DFT results

Q: What does hybrid DFT (HSE06) give for BiF2Cl(001) surface in Cmcm, no. 63 (7.2 Å thick film)?
A: The computed band gap is 4.60 eV.

Task: estimate the MGGAC result for MoCo3Si5(11-20) surface in P3m1, no. 156 (5.7 Å thick film).
Answer: electron work function 4.91 eV